formula  functional  remark  result
amorphous C72B28 at 2.901 g/cm³  r2SCAN+rVV10  a learned potential made the glass  average Z*(B) 1.26 e; average Z*(C) -0.49 e
melt-quenched amorphous (In2O3)0.439(ZnO)0.345(WO3)0.216  r2SCAN+rVV10  a learned potential made the glass  average Z*(In) 3.35 e; average Z*(O) -2.16 e; average Z*(W) 5.92 e; average Z*(Zn) 2.22 e
melt-quenched amorphous Sb5Te22S73 (at.%)  r2SCAN+rVV10  a learned potential made the glass  average Z*(S) -0.53 e; average Z*(Sb) 2.82 e; average Z*(Te) 1.15 e
melt-quenched amorphous (SiO2)0.974(Li2O)0.026  r2SCAN+rVV10  a learned potential made the glass  average Z*(Li) 1.05 e; average Z*(O) -1.60 e; average Z*(Si) 3.20 e
melt-quenched amorphous (SiO2)0.646(B2O3)0.22(ZrO2)0.134  r2SCAN+rVV10  a learned potential made the glass; the cells have voids  average Z*(B) 2.26 e; average Z*(O) -1.67 e; average Z*(Si) 3.33 e; average Z*(Zr) 4.30 e
silicon zinc oxide glass (Zn/(Si+Zn) = 0.37)  r2SCAN+rVV10  a learned potential made the glass  average Z*(O) -1.70 e; average Z*(Si) 3.20 e; average Z*(Zn) 2.00 e
melt-quenched amorphous (Ta2O5)0.342(SiO2)0.47(HfO2)0.188  r2SCAN+rVV10  a learned potential made the glass; the cells have voids  average Z*(Hf) 4.90 e; average Z*(O) -2.14 e; average Z*(Si) 3.79 e; average Z*(Ta) 5.49 e
melt-quenched amorphous (HfO2)0.742(Nb2O5)0.145(Al2O3)0.113  r2SCAN+rVV10  a learned potential made the glass  average Z*(Al) 3.12 e; average Z*(Hf) 5.13 e; average Z*(Nb) 5.70 e; average Z*(O) -2.41 e
melt-quenched amorphous As17Se83 (at.%)  r2SCAN+rVV10  a learned potential made the glass  average Z*(As) 1.62 e; average Z*(Se) -0.33 e
melt-quenched amorphous (Al2O3)0.289(Ta2O5)0.273(HfO2)0.438  r2SCAN+rVV10  a learned potential made the glass  average Z*(Al) 3.07 e; average Z*(Hf) 5.01 e; average Z*(O) -2.25 e; average Z*(Ta) 5.52 e
melt-quenched amorphous In2O3–Ga2O3 (68 mol% In2O3, 32 mol% Ga2O3)  r2SCAN+rVV10  a learned potential made the glass  average Z*(Ga) 2.94 e; average Z*(In) 3.24 e; average Z*(O) -2.10 e
amorphous As13Se56Te31  r2SCAN+rVV10  a learned potential made the glass  average Z*(As) 1.81 e; average Z*(Se) -0.85 e; average Z*(Te) 0.78 e
melt-quenched amorphous Si0.62Al0.27Ca0.11O0.933N0.548  r2SCAN+rVV10  a learned potential made the glass  average Z*(Al) 2.74 e; average Z*(Ca) 2.44 e; average Z*(N) -2.21 e; average Z*(O) -1.89 e; average Z*(Si) 3.16 e
melt-quenched amorphous (WO3)0.4(PbO)0.36(TeO2)0.24  r2SCAN+rVV10  a learned potential made the glass  average Z*(O) -2.13 e; average Z*(Pb) 3.45 e; average Z*(Te) 4.13 e; average Z*(W) 5.27 e
melt-quenched amorphous (SiO2)0.795(Na2O)0.205  r2SCAN+rVV10  a learned potential made the glass  average Z*(Na) 1.07 e; average Z*(O) -1.60 e; average Z*(Si) 3.05 e
melt-quenched amorphous In2O3–WO3 (78.6 mol% In2O3, 21.4 mol% WO3)  r2SCAN+rVV10  a learned potential made the glass  average Z*(In) 3.33 e; average Z*(O) -2.15 e; average Z*(W) 5.52 e
amorphous Hf50La39Si11 oxynitride with 47% N  r2SCAN+rVV10  a learned potential made the glass  average Z*(Hf) 4.48 e; average Z*(La) 4.19 e; average Z*(N) -3.14 e; average Z*(O) -2.65 e; average Z*(Si) 3.12 e
an amorphous solid of 25.7% As, 4.3% Ge, 11.4% Pb, 58.6% Se by atoms  r2SCAN+rVV10  a learned potential made the glass  average Z*(As) 1.83 e; average Z*(Ge) 2.63 e; average Z*(Pb) 3.36 e; average Z*(Se) -1.65 e
amorphous As31Ge17Se29Te23  r2SCAN+rVV10  a learned potential made the glass  average Z*(As) 0.73 e; average Z*(Ge) 2.18 e; average Z*(Se) -1.43 e; average Z*(Te) -0.82 e
melt-quenched amorphous (SiO2)0.91(ZrO2)0.09  r2SCAN+rVV10  a learned potential made the glass; the cells have voids  average Z*(O) -1.67 e; average Z*(Si) 3.25 e; average Z*(Zr) 4.18 e
amorphous Nb94Ta6 oxide  r2SCAN+rVV10  a learned potential made the glass; the cells have voids  average Z*(Nb) 6.23 e; average Z*(O) -2.50 e; average Z*(Ta) 6.51 e
melt-quenched amorphous Ge40Te21Se18S21 (at.%)  r2SCAN+rVV10  a learned potential made the glass  average Z*(Ge) 2.35 e; average Z*(S) -1.98 e; average Z*(Se) -1.70 e; average Z*(Te) -1.00 e
melt-quenched amorphous Ge11Si11As30Te48 (at.%)  r2SCAN+rVV10  a learned potential made the glass  average Z*(As) 0.22 e; average Z*(Ge) 2.05 e; average Z*(Si) 1.73 e; average Z*(Te) -1.00 e
melt-quenched amorphous Hf0.68Zr0.17Al0.1Si0.05O0.78N0.78  r2SCAN+rVV10  a learned potential made the glass  average Z*(Al) 2.99 e; average Z*(Hf) 4.80 e; average Z*(N) -3.24 e; average Z*(O) -2.63 e; average Z*(Si) 3.53 e; average Z*(Zr) 5.01 e
melt-quenched amorphous (Ta2O5)0.575(TiO2)0.425  r2SCAN+rVV10  a learned potential made the glass  average Z*(O) -2.60 e; average Z*(Ta) 6.39 e; average Z*(Ti) 5.30 e
melt-quenched amorphous (SiO2)0.693(B2O3)0.117(ZrO2)0.19  r2SCAN+rVV10  a learned potential made the glass  average Z*(B) 2.29 e; average Z*(O) -1.74 e; average Z*(Si) 3.36 e; average Z*(Zr) 4.31 e
melt-quenched amorphous (Al2O3)0.5(P2O5)0.195(SiO2)0.305  r2SCAN+rVV10  a learned potential made the glass  average Z*(Al) 2.81 e; average Z*(O) -1.67 e; average Z*(P) 3.52 e; average Z*(Si) 3.16 e
amorphous Ti51Si35Ta14 oxide  r2SCAN+rVV10  a learned potential made the glass  average Z*(O) -2.21 e; average Z*(Si) 3.86 e; average Z*(Ta) 6.11 e; average Z*(Ti) 4.53 e
melt-quenched amorphous Si0.62B0.31Al0.07O0.525N0.857  r2SCAN+rVV10  a learned potential made the glass  average Z*(Al) 2.81 e; average Z*(B) 2.03 e; average Z*(N) -2.16 e; average Z*(O) -1.86 e; average Z*(Si) 3.21 e
melt-quenched amorphous (La2O3)0.802(Ta2O5)0.085(HfO2)0.113  r2SCAN+rVV10  a learned potential made the glass  average Z*(Hf) 4.82 e; average Z*(La) 4.07 e; average Z*(O) -2.62 e; average Z*(Ta) 5.53 e
melt-quenched amorphous Ge20As45Se35 (at.%)  r2SCAN+rVV10  a learned potential made the glass  average Z*(As) 0.22 e; average Z*(Ge) 2.13 e; average Z*(Se) -1.46 e
melt-quenched amorphous (TiO2)0.6(Lu2O3)0.25(ZrO2)0.15  r2SCAN+rVV10  a learned potential made the glass  average Z*(Lu) 3.90 e; average Z*(O) -2.48 e; average Z*(Ti) 4.77 e; average Z*(Zr) 5.21 e